Computed values

perovskite BaTiO3 with 2 K for Ba and 2 Ta for Ti in 8 formula units (one quasi-random cell, stress-free, space group Cm, pseudocubic axes a ≤ b ≤ c) was studied in DFT-PBEsol (remark: not checked against measurements; includes local shifts around the defects), where its site-averaged Ti polar displacement δ_a equals 0.085 Å, its average polar displacement of Ti along b equals 0.085 Å and its c component of the average Ti polar displacement equals 0.138 Å. Within DFT (LDA), anatase-phase TiO2 with 1 Ti replaced by Gd and 1 O replaced by F in a cell of 16 formula units (space group P1, fully optimized lattice, most stable atomic arrangement found, axes referred to ideal anatase with a ≤ b) (remark: not checked against measurements; functionals give different space groups; includes local shifts around the defects) is found to have a site-averaged Ti polar displacement δ_a of 0.006 Å, an average polar displacement of Ti along b of 0.003 Å and a c component of the average Ti polar displacement of 0.025 Å. Within DFT (LDA), CaTiO3 perovskite (2 In_Ti + 1 O vacancy per 8 f.u.) (lowest-energy configuration found, zero stress, space group P1, pseudocubic axes with a ≤ b ≤ c) (remark: not checked against measurements; includes local shifts around the defects) is found to have a site-averaged Ti polar displacement δ_a of 0.031 Å, an average polar displacement of Ti along b of 0.050 Å and a c component of the average Ti polar displacement of 0.008 Å. BaTiO3 perovskite (2 Er_Ti + 1 O vacancy per 8 f.u.) (lowest-energy configuration found, zero stress, space group P1, pseudocubic axes with a ≤ b ≤ c) was studied in DFT (LDA) (remark: not checked against measurements; includes local shifts around the defects), where its site-averaged Ti polar displacement δ_a equals 0.105 Å, its average polar displacement of Ti along b equals 0.105 Å, its c component of the average Ti polar displacement equals 0.052 Å and its ionic dipole moment per unit volume from formal charges equals 16.3 μC/cm2. Ba-substituted perovskite SrTiO3 (4 Ba on Sr sites per 8 formula units) (one quasi-random cell, (111) film at -2% biaxial strain, space group Cc, pseudocubic axes a ≤ b ≤ c) was studied in r2SCAN+rVV10 (remark: not checked against measurements; functionals disagree on whether it's polar; for one orientation of the dopants; omits the quantum motion that keeps real SrTiO3 non-polar; includes local shifts around the defects), where its site-averaged Ti polar displacement δ_a equals 0.051 Å, its average polar displacement of Ti along b equals 0.051 Å and its c component of the average Ti polar displacement equals 0.052 Å. Within DFT (LDA), Ruddlesden-Popper Sr5Ti4O13:Al (2 Al_Ti, 1 V_O, 2 f.u. cell) (minimum-energy arrangement found, unstressed, space group C2, Ruddlesden-Popper parent axes a ≤ b) (remark: not checked against measurements; includes local shifts around the defects) is found to have a site-averaged Ti polar displacement δ_a of 0.000 Å, an average polar displacement of Ti along b of 0.000 Å, a c component of the average Ti polar displacement of 0.033 Å and an ionic dipole moment per unit volume from formal charges of 2.9 μC/cm2. Within r2SCAN+rVV10, perovskite SrTiO3 with 6 Nd for Sr and 6 Al for Ti in 8 formula units (one quasi-random cell, stress-free, space group Amm2, pseudocubic axes a ≤ b ≤ c) (remark: not checked against measurements; omits the quantum motion that keeps real SrTiO3 non-polar; includes local shifts around the defects) is found to have a site-averaged Ti polar displacement δ_a of 0.000 Å, an average polar displacement of Ti along b of 0.017 Å, a c component of the average Ti polar displacement of 0.017 Å and an ionic dipole moment per unit volume from formal charges of 0.9 μC/cm2. C-substituted perovskite CaTiO3 (1 C on Ti sites per 8 formula units) (stress-free cell, P1, pseudocubic setting with a ≤ b ≤ c) was studied in DFT (LDA) (remark: not checked against measurements; includes local shifts around the defects), where its site-averaged Ti polar displacement δ_a equals 0.030 Å, its average polar displacement of Ti along b equals 0.030 Å and its c component of the average Ti polar displacement equals 0.058 Å. perovskite BaTiO3 with 1 Y for Ti and 1 interstitial H in 8 formula units (lowest arrangement found, stress-free, space group P1, pseudocubic axes a ≤ b ≤ c) was studied in DFT (LDA) (remark: not checked against measurements; includes local shifts around the defects), where its site-averaged Ti polar displacement δ_a equals 0.001 Å, its average polar displacement of Ti along b equals 0.100 Å and its c component of the average Ti polar displacement equals 0.153 Å. anatase TiO2 with 1 In for Ti and 1 interstitial Li in 16 formula units (lowest arrangement found, stress-free, space group Pmm2, the ideal anatase cell's axes a ≤ b) was studied in DFT (LDA) (remark: not checked against measurements; functionals give different space groups; includes local shifts around the defects), where its site-averaged Ti polar displacement δ_a equals 0.000 Å, its average polar displacement of Ti along b equals 0.000 Å and its c component of the average Ti polar displacement equals 0.002 Å. the Ruddlesden-Popper phase Sr5Ti4O13 with 2 K-for-Sr and 2 Ta-for-Ti substitutions per 2 formula units (minimum-energy arrangement found, unstressed, space group C2, Ruddlesden-Popper parent axes a ≤ b) was studied in DFT-PBEsol (remark: not checked against measurements; includes local shifts around the defects), where its site-averaged Ti polar displacement δ_a equals 0.000 Å, its average polar displacement of Ti along b equals 0.000 Å and its c component of the average Ti polar displacement equals 0.007 Å. Within DFT-PBEsol, a coherent, periodic (110) multilayer of perovskite-phase BaTiO3 and CaTiO3 (1 and 1 cation planes in turn, stress-free, space group Amm2, pseudocubic axes a ≤ b) (remark: not checked against measurements; functionals give different forms of the perovskite cell) is found to have a site-averaged Ti polar displacement δ_a of 0.000 Å, an average polar displacement of Ti along b of 0.330 Å and a c component of the average Ti polar displacement of 0.000 Å. Within r2SCAN+rVV10, the Ruddlesden-Popper phase Sr5Ti4O13 with 4 Ba substituted for Sr in a cell of 2 formula units (lowest arrangement found, stress-free, space group Fmm2, the ideal Ruddlesden-Popper cell's axes a ≤ b) (remark: not checked against measurements; functionals disagree on how polar it is; includes local shifts around the defects) is found to have a site-averaged Ti polar displacement δ_a of 0.046 Å, an average polar displacement of Ti along b of 0.046 Å and a c component of the average Ti polar displacement of 0.000 Å. Within DFT-PBEsol, rutile TiO2 with 3 Ti replaced by P and 1 by Li in a supercell of 16 formula units (stress-free P1 cell, most stable atomic arrangement found, axes from the ideal rutile unit cell (a ≤ b)) (remark: not checked against measurements; the rutile cell can't hold a distortion that may lower it; undoped rutile TiO2 comes out much too soft; includes local shifts around the defects) is found to have a site-averaged Ti polar displacement δ_a of 0.028 Å, an average polar displacement of Ti along b of 0.072 Å and a c component of the average Ti polar displacement of 0.044 Å. Within DFT (LDA), rutile TiO2 with 3 B for Ti and 1 interstitial B in 12 formula units (lowest arrangement found, stress-free, space group P1, the ideal rutile cell's axes a ≤ b) (remark: not checked against measurements; the rutile cell is partly reconstructed; the rutile cell can't hold a distortion that may lower it; undoped rutile TiO2 comes out much too soft; includes local shifts around the defects) is found to have a site-averaged Ti polar displacement δ_a of 0.014 Å, an average polar displacement of Ti along b of 0.001 Å and a c component of the average Ti polar displacement of 0.029 Å. Within DFT-PBEsol, a coherent, periodic (110) multilayer of perovskite-phase BaTiO3 and BaZrO3 (3 and 1 cation planes in turn, stress-free, space group Pmm2, pseudocubic axes a ≤ b) (remark: not checked against measurements) is found to have a site-averaged Ti polar displacement δ_a of 0.000 Å, an average polar displacement of Ti along b of 0.000 Å and a c component of the average Ti polar displacement of 0.195 Å. the perovskite polymorph of PbTiO3 ((111) film, in-plane biaxial strain of +2%, s.g. Cm, pseudocubic lattice vectors a ≤ b ≤ c) was studied in DFT (LDA) (remark: not checked against measurements), where its site-averaged Ti polar displacement δ_a equals 0.083 Å, its average polar displacement of Ti along b equals 0.083 Å and its c component of the average Ti polar displacement equals 0.231 Å. Within DFT (LDA), Y/Mo co-substituted anatase TiO2 with 2 Y and 1 Mo on the Ti sublattice per 16 f.u. (space group P1, fully optimized lattice, most stable atomic arrangement found, axes referred to ideal anatase with a ≤ b) (remark: not checked against measurements; includes local shifts around the defects) is found to have a site-averaged Ti polar displacement δ_a of 0.020 Å, an average polar displacement of Ti along b of 0.008 Å and a c component of the average Ti polar displacement of 0.025 Å. rutile TiO2 with 2 Ti replaced by Ga and 1 by W in a supercell of 16 formula units (most stable configuration found, relaxed to zero stress, Fmm2, undistorted rutile cell axes a ≤ b) was studied in r2SCAN+rVV10 (remark: not checked against measurements; undoped rutile TiO2 comes out much too soft; includes local shifts around the defects), where its site-averaged Ti polar displacement δ_a equals 0.000 Å, its average polar displacement of Ti along b equals 0.000 Å and its c component of the average Ti polar displacement equals 0.011 Å. perovskite BaTiO3 with 4 K for Ba and 4 Ta for Ti per 8 formula units (Cc structure, single quasi-random supercell, no applied stress, pseudo-cubic axes a, b, c from shortest to longest) was studied in DFT-PBEsol (remark: not checked against measurements; includes local shifts around the defects), where its site-averaged Ti polar displacement δ_a equals 0.037 Å, its average polar displacement of Ti along b equals 0.114 Å and its c component of the average Ti polar displacement equals 0.114 Å. Within r2SCAN+rVV10, rutile TiO2 with 2 Ti replaced by Sc and 1 by Mo in a supercell of 16 formula units (most stable configuration found, relaxed to zero stress, Fmm2, undistorted rutile cell axes a ≤ b) (remark: not checked against measurements; the rutile cell can't hold a distortion that may lower it; functionals give different space groups; undoped rutile TiO2 comes out much too soft; includes local shifts around the defects) is found to have a site-averaged Ti polar displacement δ_a of 0.021 Å, an average polar displacement of Ti along b of 0.021 Å and a c component of the average Ti polar displacement of 0.000 Å.